DFT results

Pca2₁ HfO$_2$ with 3.12% Gd on cation sites and 1.56% F on anion sites, stress-free, one quasi-random Hf31GdO63F cell / r²SCAN+rVV10 (remark: not checked against measurements) / ⟨ε$_∞$⟩ 4.69
gaseous Zr(vinyl)(OMe)3⁻, doublet, anion of: trimethoxo(vinyl)zirconium / ωB97X-D3(BJ) (remark: the ion is at best metastable) / zero-point energy 4.416 eV
Si(100)-(2×1), with one H on each dimer atom, then modified (H replaced by Br: 5.1 per nm²), recoil ejection of Br from the surface, kick along the outward normal to the Br atom, which has 1 Br-Si bond to the surface and is outermost, 1.18 nm² cell at 0 K / r²SCAN molecular dynamics (remark: this method missed its lab check on differences between elements' cohesive energies) / recoil ejection threshold 4.81 eV / threshold recoil energy normalized to the frozen-atom removal energy 1.34
gaseous AlH(OSiMe3), name: hydrido(trimethylsiloxo)aluminium / ωB97X-D3(BJ) / Al Hirshfeld charge 0.41 e / q$_{Hirshfeld}$(terminal H on central Al) -0.15 e / Hirshfeld charge on the trimethylsiloxo ligand -0.26 e / Al Hirshfeld spin population 0.79 / Hirshfeld ρ$_s$ of the terminal H at the central Al 0.14 / Hirshfeld spin population on the trimethylsiloxo ligand 0.08
cobalt aluminide (CoAl) (#221), free-standing (110) slab, 0.8 nm thick,, 4 atomic layers, with 8.9 O atoms/nm² adsorbed in an ordered layer on the top face / RPBE on rescaled PBEsol geometries / DOS at E$_F$ per conductor atom 0.804 states/(eV atom)
Pca21-phase Hf$_{0.5}$Zr$_{0.5}$O$_2$ doped with 6.25% Y and 6.25% Sc (cation-site basis) and containing 3.12% compensating O vacancies (O-site basis), stress-free, one quasi-random Hf14Zr14Y2Sc2O62 cell / HSE06 hybrid DFT (remark: not checked against measurements; the polar phase is strongly distorted) / lattice constant a 5.229 Å / b-axis lattice parameter 5.076 Å / c-axis lattice parameter 5.106 Å
aqueous equilibrium [VOF(OH)2] + HF + H2O ⇌ [VOF2(OH)(H2O)2] / ωB97M-V/SMD//B3LYP-D4 with 12 explicit outer waters (remark: not checked against measurements, and ωB97M-V/SMD's mean absolute error on binding constants is 1.8 log units; a species often fell apart among outer waters; a species may have a lower form) / base-10 logarithm of the equilibrium constant at 25 °C 1.9 / standard Gibbs free energy of reaction at 25 °C -10.7 kJ/mol
β-Si$_3$N$_4$(0001) with surface densities of 6.0 nm⁻² for NH$_2$ and 6.0 nm⁻² for NH, band of the symmetric N-H stretch of weakly hydrogen-bonded NH2 bonded to Si (5 modes per cell) at the reacting site before the step N-H* + Hf(NEtMe)4 → N-Hf(NEtMe)3* + HNEtMe, 1.5 nm² cell / r²SCAN+rVV10 / average bond length for the stretching mode 1.011 Å / longitudinal interatomic force constant (Cartesian IFC) of the bond 41.8 eV/Å² / H-bond length d(H···N) 2.24 Å
the gas-phase reaction NiCp2 + H2O → NiCp(OH) + CpH / ωB97M-V//PBE0-D3(BJ) (remark: not checked against measurements; unsure, as CCSD(T) disagrees; the barrier from the reactants' complex may be much higher) / single-step enthalpy barrier at 298 K from separated reactants 104.8 kJ/mol / apparent Gibbs free energy barrier of the single step at 298 K and 1 bar, relative to infinitely separated reactants 143 kJ/mol / apparent Gibbs free energy barrier of the single step at 500 K and 1 bar, relative to infinitely separated reactants 170 kJ/mol / apparent Gibbs free energy barrier of the single step at 700 K and 1 bar, relative to infinitely separated reactants 197 kJ/mol
tungsten disilicide (WSi$_2$) (#139), free-standing (110) slab, 2.27 nm thick,, 10 atomic layers, 300 K, current along [1-1-1] / RPBE on rescaled r²SCAN geometries (remark: not checked against measurements) / conductance per unit width in the ballistic limit (Fermi energy shifted by -0.2 eV) 11.0 G₀/nm / conductance per unit width in the ballistic limit (Fermi energy shifted by -0.1 eV) 9.03 G₀/nm / conductance per unit width in the ballistic limit (Fermi energy shifted by +0.1 eV) 8.98 G₀/nm / conductance per unit width in the ballistic limit (Fermi energy shifted by +0.2 eV) 8.48 G₀/nm
Ge(100)-(2×1) with the dangling bond of each dimer atom saturated by H, band of the skeletal bend at N bonded to two C and Hf (mixed with the skeletal bend at Hf bonded to Ge and three N; torsion of CH3 bonded to N; one mode per cell) at the reacting site after the step Ge-H* + Hf(NMe2)4 → Ge-Hf(NMe2)3* + HNMe2, 1.3 nm² cell / r²SCAN+rVV10 (remark: not checked against measurements; this method's intensities are noisy on Si and Ge, and weak ones by twofold or more; the product may have lower forms) / IR intensity per cell from the dynamic dipole normal to the surface 3.8 km/mol
GaN(10$\bar{1}$0) passivated with one NH$_2$ group on every outermost Ga and one H atom on every outermost N, band of the symmetric N-H stretch of weakly hydrogen-bonded NH2 bonded to Ga (6 modes per cell), 1.0 nm² cell / DFT (PBEsol) / intensity-weighted harmonic frequency ΣI_iω_i/ΣI_i 3267 cm-1
Si$_4$O$_5$N$_2$/Si(001) stack, Si atom (bonded to 3 Si at 2.36 to 2.41 Å; 2.3 Å from the defect's centre; 3.2 Å into the Si from the interface) at a Si vacancy (charge 0; 1.8 Å into the Si from the interface) in a stack / PBEsol ΔSCF on HSE06 geometries (remark: atoms' shifts narrowly missed their lab check; one small model of the interface; atoms move off their sites; the frozen core made Si's shifts 12% too large in test molecules) / Si 2p core-level shift relative to the same atom in the defect-free structure -1.19 eV / initial-state Si 2p binding energy shift relative to the same atom in the defect-free structure -1.11 eV / final-state contribution to the Si 2p core-level shift relative to the same atom without the defect -0.08 eV
otherwise H-covered Si(001) with a (2×1) reconstruction, reaction Si3H8(g) → SiH(SiH3)2* + H* (dissociative adsorption; SiH(SiH3)2 goes to the Ge atom and H to the Si atom) at the two atoms of one dimer (bare Si and bare Ge), 2.36 nm² cell / transition-state theory on ωB97M-V//r²SCAN+rVV10 (remark: r2SCAN+rVV10 missed its lab check on barriers) / log10(rate/s⁻¹) per free site from the gas at 1 Torr, 400 °C 2.3 / log10(rate/s⁻¹) per free site from the gas at 1 Torr, 600 °C 2.0 / log10(rate/s⁻¹) per free site from the gas at 1 Torr, 800 °C 1.8 / log10(rate/s⁻¹) per free site from the gas at 1 Torr, 1000 °C 1.7 / common logarithm of the rate constant in s⁻¹ for the adsorbed reactant to cross the barrier at 400 °C 9.0 / common logarithm of the rate constant in s⁻¹ for the adsorbed reactant to cross the barrier at 600 °C 9.8
gaseous AuCl(NH3), name: amminechlorogold / r²SCAN-D4//ωB97X-D3(BJ) (remark: not checked against measurements) / vertical IE 8.97 eV / adiabatic ionization potential 8.90 eV / EA (vertical) 0.45 eV / adiabatic electron affinity (AEA) with the anion as a loose complex of fragments 0.49 eV / vertical detachment energy (VDE) of the anion as a loosely bound fragment complex 2.77 eV
gas-phase dissociative electron attachment e⁻ + RhCp(NCMe) → Rh(NCMe)⁻ + Cp, NCMe: acetonitrile / ωB97M-V//ωB97X-D3(BJ) (remark: not checked against measurements; a ground state's spin is unsure; spin-contaminated) / thermochemical threshold E$_{th}$(0 K) 2.50 eV
amorphous SiO2 with 4.1 OH per nm², reaction O-[C2H6ClSi]* + MoO2Cl2 → O-MoOCl2(O[C2H6ClSi])* at a full inhibitor layer of dichlorodimethylsilane (bound by SiMe2Cl2 + H* → SiC2H6Cl* + HCl; 2.8 per nm²), 1.45 nm² cell / ωB97M-V//r²SCAN+rVV10 (remark: not checked against measurements; one patch of a glass that a learned potential made; the slab has a lower form) / apparent activation energy relative to the separated reactants 1.18 eV / E$_a$ from the adsorbed state 1.65 eV / ΔE$_{rxn}$ (separated reactants → adsorbed products) -0.24 eV
hafnium orthosilicate (HfSiO$_4$) (#141), fluorine–vacancy complex (F$_{O}$–Vac$_{O}$), in its lowest form at each charge / DD-r²SCAN (remark: not checked against measurements) / ΔV$_{rel}$ (q = +3, E$_F$ = E$_V$) 4.9 Å3 / relaxation volume in charge state +3 with the Fermi level at the conduction band minimum 16.5 Å3 / ∂E^f/∂ε$_{biax}$, (001) plane, tensile ε > 0, q = +3, E$_F$ = VBM -105 meV/% / minimum ∂E$_{form}$/∂ε over orientations, uniaxial tension along [100] with lateral relaxation, charge state +3, Fermi level at E$_v$ -91 meV/% / formation energy change per unit tensile strain under [100] uniaxial stress, highest value over orientations, q = +3, E$_F$ at the valence band maximum -8 meV/%
amorphous In-Ga-Zn-O (In:Ga:Zn = 4:1:1), O atom (bonded to 3 In at 2.05 to 2.07 Å), defect-free, quenched sample 4 / HSE06 on r²SCAN geometries (remark: such values missed their lab check; a learned potential made the glass) / ¹⁷O quadrupole coupling C_Q (eQV_zz/h) 6.32 MHz
gas-phase reaction SeH(NMe2) → SeH + NMe2 / PBE0-D3(BJ) (remark: not checked against measurements) / bond dissociation enthalpy, ΔH_298 195.1 kJ/mol / reaction entropy ΔS$_r$ (298 K, 1 bar) 165 J/(mol K)
scandium–yttrium neutral-atom pair in isolation, lowest electronic state found, spin-unrestricted / scalar-relativistic r²SCAN / spin-squared expectation value ⟨S²⟩ at 2 Å 0.00 / spin-squared expectation value ⟨S²⟩ at 2.2 Å 6.06 / spin-squared expectation value ⟨S²⟩ at 2.4 Å 6.20
monoclinic HfO2(010) between Pt(111) electrodes, Hf atom (bonded to 5 O at 2.06 to 2.25 Å and 2 Pt at 2.72 to 3.27 Å; 2.5 Å into the monoclinic HfO2(010) from the electrode's outer plane) in a stack / PBEsol ΔSCF on r²SCAN geometries (remark: atoms' shifts narrowly missed their lab check; one small model of the interface; the shift's zero is unsure by a few tenths of an eV; the frozen core made Hf's shifts 21% too large in test molecules) / Hf 4f CLS vs. mean BE in m-HfO$_2$(010) at 3–5.5 Å from the metal -0.13 eV / Hf 4f initial-state shift with respect to the average binding energy in monoclinic HfO$_2$(010) at 3–5.5 Å from the metal 0.46 eV / final-state contribution to the Hf 4f core-level shift relative to the mean line 3 to 5.5 Å from the metal in monoclinic HfO$_2$(010) -0.59 eV
gaseous Si(vinyl)F2, name: difluoro(vinyl)silicon / ωB97X-D3(BJ) / Si–C interatomic distance (central atom to ligand) 1.852 Å / Si–F interatomic distance (central atom to ligand) 1.602 Å / min ∠C-Si-F 108 ° / maximum bond angle θ(C-Si-F) 110 ° / angle subtended at Si by two F atoms 107 °
RuH(CO)⁻(g) → RuH⁻(g) + CO(g) / ωB97M-V//ωB97X-D3(BJ) (remark: not checked against measurements; a ground state's spin is unsure; spin-contaminated) / dissociation energy at 0 K 2.31 eV
gaseous SnCl4(PH3), name: tetrachloro(phosphine)tin / ωB97M-V//ωB97X-D3(BJ) (remark: DFT may falsely share the charge between the ion's pieces) / cation ΔE$_{relax}$ (neutral geometry → loosely bound fragments) -1.35 eV
bare (110) face of RuAl, surface Ru atom (bonded to 6 Al and 4 Ru, and to O of the adsorbate; level with the adsorbate-free surface's top heavy atom) beside intact adsorbed MoOCl4, coverage 1.00 per nm² / r²SCAN on r²SCAN+rVV10 geometries (remark: at best metastable, as a reacted form is lower) / ground-state QTAIM charge of Ru -1.51 e / Bader charge of Ru with the core hole (hole charge included) -1.36 e
reaction CO* → C* + O* on Al/Ni-terminated NiAl(110) precovered with 4.3 CO per nm², 0.94 nm² cell / RPBE//rev-vdW-DF2 (remark: not checked against measurements) / ΔE of reaction with adsorbates at infinite separation 0.13 eV
gas-phase dissociative electron attachment e⁻ + GeCl(NMe2)2 → Ge(NMe2)2⁻ + Cl / B2GP-PLYP-D3(BJ)//ωB97X-D3(BJ) (remark: not checked against measurements) / thermochemical threshold E$_{th}$(0 K) 2.20 eV
zinc-blende silicon carbide, boron interstitial defect (B$_{i}$), charge +1, no free-carrier scattering, 1e20 defects/cm³ / r²SCAN + T-matrix and Boltzmann transport (remark: this method missed its lab check on dopants that give free carriers; the defect's scattering is probably a little low; may not be converged in the phonon mesh) / κ$_L$ (300 K, massless defect, IFC perturbation only) 313 W/(m·K)
bare Mo(110) slab, reaction [C4H9S]* + TaCl5 → Cl* + [C4H9S]TaCl4* at a full inhibitor layer of butanethiol (bound by BuSH → C4H9S* + ½ H2; 5.9 per nm²), less one molecule per cell,, 1.54 nm² cell, gas at 10 Pa / transition-state theory on r²SCAN+rVV10 (remark: not checked against measurements; from a constrained structure, not a true saddle; other bonds change too; the top may be a constrained point on the way into the layer; with estimated vibrations) / log10 of the reverse rate constant in s⁻¹ at 400 °C -4.7
gaseous SiS2, name: silicon disulfide / binary-encounter-Bethe (BEB) theory on Hartree-Fock orbitals with an ωB97M-V threshold (remark: not checked against measurements) / electron-impact TICS at 12 eV 0.558 Å² / electron-impact TICS at 15 eV 2.32 Å² / electron-impact TICS at 20 eV 5.00 Å² / electron-impact TICS at 30 eV 8.06 Å² / electron-impact TICS at 50 eV 10.0 Å² / electron-impact TICS at 70 eV 10.0 Å²
gaseous RuC4O4, the monomer of Ru3(CO)12, from the crystal with space group P21/c, 4 formula units per primitive cell / rev-vdW-DF2 / μ 0.00 D / harmonic frequency of the softest vibrational mode 24 cm-1